Calculated properties

reaction TiCpCl3* → TiCl3* + (Cp)* on Si-terminated C54-TiSi2(111) | harmonic transition-state theory on r²SCAN+rVV10//rev-vdW-DF2 (remark: the same calculation in rev-vdW-DF2 missed its lab check on barriers; the surface itself rearranges; DFT didn't follow the whole path) | log10 of the backward rate constant in s⁻¹ (300 °C, per site at unit coverages) 5.0
SiI3OC(CH3)(CHC(CH3)(O))* → SiI2OC(CH3)(CHC(CH3)(O))* + I* on Ni/Si-terminated NiSi(111) | harmonic transition-state theory on rev-vdW-DF2 (remark: this method missed its lab check on barriers; the barrier may be too low, as DFT didn't follow the whole path) | log10 of the backward rate constant in s⁻¹ (300 °C, per site at unit coverages) -2.0 | log10 of the reaction probability per collision from the gas (300 °C) 0.0
the reaction Mo((CH3)3CN)2(C2H5)Cl* → Mo((CH3)3CN)2(C2H4)Cl* + H* on Mo(110) | harmonic transition-state theory on optB88-vdW//rev-vdW-DF2 (remark: the same calculation in rev-vdW-DF2 missed its lab check on barriers) | log10 of the backward rate constant in s⁻¹ (300 °C, per site at unit coverages) 2.7
reaction Ir(acac)3* → Ir(CH3C(O)CC(CH3)O)(acac)2* + H* on Ir(111) precovered with 15.5 Si per nm², 1.61 nm² cell, acac: acetylacetonate | harmonic transition-state theory on r²SCAN+rVV10//rev-vdW-DF2 (remark: the same calculation in rev-vdW-DF2 missed its lab check on clean surfaces' barriers; an adsorbed state may be short-lived) | log10 of the backward rate constant in s⁻¹ (300 °C, per site at unit coverages) -13.8
CH3C(CH2)CH3* → CH3C(CH2)CH2* + H* on the Si-terminated Mo3Si(110) surface | harmonic transition-state theory on RPBE//rev-vdW-DF2 | log10 of the backward rate constant in s⁻¹ (300 °C, per site at unit coverages) 10.1 | log10 of the reaction probability per collision from the gas (300 °C) -11.5
reaction Al(CH3)2(Cp)* → Al(CH3)2* + (Cp)* on Al-terminated Al3Ti(110) | harmonic transition-state theory on RPBE//rev-vdW-DF2 (remark: a reactant or product has no intact minimum) | log10 of the backward rate constant in s⁻¹ (300 °C, per site at unit coverages) 3.5
CH3C(CH3)N* → CH3C(CH2)N* + H* on the Si-terminated TaSi2(10-12) surface | harmonic transition-state theory on r²SCAN+rVV10//rev-vdW-DF2 (remark: the same calculation in rev-vdW-DF2 missed its lab check on barriers; the surface itself rearranges) | log10 of the backward rate constant in s⁻¹ (300 °C, per site at unit coverages) 2.1
the reaction SiF3N(CH3)2* → N(CH3)2* + SiF3* on Si-terminated NiSi2(111) | harmonic transition-state theory on RPBE//rev-vdW-DF2 | log10 of the backward rate constant in s⁻¹ (300 °C, per site at unit coverages) -3.0 | log10 of the reaction probability per collision from the gas (300 °C) -19.1
SiF4(ads) → SiF3(ads) + F(ads) on tetragonal MoSi2(112) (Si termination, Si precoverage 7.3 nm⁻²), surface cell area 1.24 nm² | harmonic transition-state theory on RPBE//rev-vdW-DF2 (remark: the surface itself rearranges; the layer rearranges into a lower form than its reference; the search may have missed a lower arrangement of the layer) | log10 of the backward rate constant in s⁻¹ (300 °C, per site at unit coverages) -0.5
elementary step SiH2Cl2* + * → SiHCl2* + H* on Ru(0001) | harmonic transition-state theory on optB88-vdW//rev-vdW-DF2 (remark: the same calculation in rev-vdW-DF2 missed its lab check on barriers; it probably has a faster way to split; no saddle, as the path falls straight to the products; a reactant or product has no intact minimum) | log10 of the backward rate constant in s⁻¹ (300 °C, per site at unit coverages) -8.1
reaction Al(C2H5)2(acac)* → Al(C2H5)(acac)* + C2H5* on Al/Ir-terminated IrAl(110), acac: acetylacetonate | harmonic transition-state theory on r²SCAN+rVV10//rev-vdW-DF2 (remark: the same calculation in rev-vdW-DF2 missed its lab check on barriers) | log10 of the backward rate constant in s⁻¹ (300 °C, per site at unit coverages) 3.2 | log10 of the reaction probability per collision from the gas (300 °C) 0.0
elementary step SiClN(CH3)2* → N(CH3)2* + SiCl* on Si-terminated RhSi(011) in the MnP structure (b < a < c setting) | harmonic transition-state theory on r²SCAN+rVV10//rev-vdW-DF2 (remark: the same calculation in rev-vdW-DF2 missed its lab check on barriers; a lower minimum than the products' lies just after the saddle) | log10 of the backward rate constant in s⁻¹ (300 °C, per site at unit coverages) 12.0
CH2N* → CH2* + N* on the Si-terminated CoSi2(111) surface | harmonic transition-state theory on optB88-vdW//rev-vdW-DF2 (remark: the same calculation in rev-vdW-DF2 missed its lab check on barriers; the surface itself rearranges) | log10 of the backward rate constant in s⁻¹ (300 °C, per site at unit coverages) 3.0
the reaction CH2CCHC* → CH2C* + CHC* on Si-terminated PtSi(011) (axes b < a < c) | harmonic transition-state theory on r²SCAN+rVV10//rev-vdW-DF2 (remark: the same calculation in rev-vdW-DF2 missed its lab check on barriers; the surface itself rearranges) | log10 of the backward rate constant in s⁻¹ (300 °C, per site at unit coverages) 4.8
AlI4* → AlI3* + I* on the Al-terminated Al3Ta(110) surface | harmonic transition-state theory on optB88-vdW//rev-vdW-DF2 (remark: the same calculation in rev-vdW-DF2 missed its lab check on barriers) | log10 of the backward rate constant in s⁻¹ (300 °C, per site at unit coverages) 5.8
elementary step SiI3CH3* → SiI2CH3* + I* on the Si-terminated (210) surface of TiSi (cell with b < c < a) | harmonic transition-state theory on RPBE//rev-vdW-DF2 (remark: the saddle is mainly another motion than the bond's breaking) | log10 of the backward rate constant in s⁻¹ (300 °C, per site at unit coverages) 4.9 | log10 of the reaction probability per collision from the gas (300 °C) -2.5
the reaction CH3CH(CH3)CH3* → CH3CH(CH2)CH3* + H* on Al/Co-terminated CoAl(110) | harmonic transition-state theory on RPBE//rev-vdW-DF2 | log10 of the backward rate constant in s⁻¹ (300 °C, per site at unit coverages) 6.4 | log10 of the reaction probability per collision from the gas (300 °C) -12.1
elementary step CCCHCC* → CHCC* + C2* on θ-CuAl2(001) with Al termination | harmonic transition-state theory on optB88-vdW//rev-vdW-DF2 (remark: the same calculation in rev-vdW-DF2 missed its lab check on barriers; the surface itself rearranges) | log10 of the backward rate constant in s⁻¹ (300 °C, per site at unit coverages) 5.8
the reaction Al(CH3)3Cl* → Al(CH3)3* + Cl* on Al/Rh-terminated RhAl(110) | harmonic transition-state theory on r²SCAN+rVV10//rev-vdW-DF2 (remark: the same calculation in rev-vdW-DF2 missed its lab check on barriers) | log10 of the backward rate constant in s⁻¹ (300 °C, per site at unit coverages) 6.1
Rh(111) surface reaction step RhF5(s) + AlH3F(s) → RhHF5(s) + AlH2F(s), with (s) denoting an adsorbed surface species | harmonic transition-state theory on rev-vdW-DF2 (remark: this method missed its lab check on barriers; a bond is so stretched that an adsorbate may be little more than its pieces; a much lower path may exist; only an estimate, as no saddle converged; further bonds break past the saddle) | log10 of the backward rate constant in s⁻¹ (300 °C, per site at unit coverages) 2.0
the reaction SiN* → N* + Si* on Si-terminated tetragonal WSi2(112) | harmonic transition-state theory on RPBE//rev-vdW-DF2 (remark: the saddle has no imaginary mode on a rigid slab) | log10 of the backward rate constant in s⁻¹ (300 °C, per site at unit coverages) 8.0
the reaction Al(CH3CH(CH2)CH3)2(dmap)* → Al(CH3CH(CH2)CH3)(dmap)* + CH3CH(CH2)CH3* on Al/Ni-terminated NiAl(110), dmap: 1-dimethylamino-2-propoxide | harmonic transition-state theory on RPBE//rev-vdW-DF2 | log10 of the backward rate constant in s⁻¹ (300 °C, per site at unit coverages) 5.3 | log10 of the reaction probability per collision from the gas (300 °C) -15.3
reaction TiCpCl2* + AlH(CH3)2Cl* → Ti(CH3)CpCl2* + AlH(CH3)Cl* on Al-terminated γ-TiAl(110) | harmonic transition-state theory on r²SCAN+rVV10//rev-vdW-DF2 (remark: the same calculation in rev-vdW-DF2 missed its lab check on barriers; the barrier may be far too high, as the path may not begin at the reactant's lowest pose; only an estimate, as no saddle converged; the slab's lower magnetic state isn't used; further bonds break past the saddle) | log10 of the backward rate constant in s⁻¹ (300 °C, per site at unit coverages) 5.1
reaction Mo((CH3)3CN)(NH3)* → Mo((CH3)3CNH)(NH2)* on Mo/N-terminated β-Mo2N(001) | harmonic transition-state theory on optB88-vdW//rev-vdW-DF2 (remark: the same calculation in rev-vdW-DF2 missed its lab check on barriers; the program warned about an electronic state) | log10 of the backward rate constant in s⁻¹ (300 °C) -5.4
cyclo[C(CH2CH3)CH2CH2CH2CH]* → cyclo[C(CH2CH3)CH2CH2CHCH]* + H* on Co(0001) | harmonic transition-state theory on RPBE//rev-vdW-DF2 | log10 of the backward rate constant in s⁻¹ (300 °C, per site at unit coverages) 9.1 | log10 of the reaction probability per collision from the gas (300 °C) -14.0
breakdown of CCC already adsorbed on Si-terminated NbSi2(10-12) into C2* and adsorbed C | harmonic transition-state theory on r²SCAN+rVV10//rev-vdW-DF2 (remark: the same calculation in rev-vdW-DF2 missed its lab check on barriers; the saddle has no imaginary mode on a rigid slab; the barrier may be too low, as DFT didn't follow the whole path) | log10 of the backward rate constant in s⁻¹ (300 °C, per site at unit coverages) 1.5
conversion of PH* to H* + P* on a δ-Ni2Si(100) slab terminated by its Ni layer (bulk axes b < a < c) | harmonic transition-state theory on rev-vdW-DF2 (remark: this method missed its lab check on barriers; the surface itself rearranges) | log10 of the backward rate constant in s⁻¹ (300 °C, per site at unit coverages) 9.2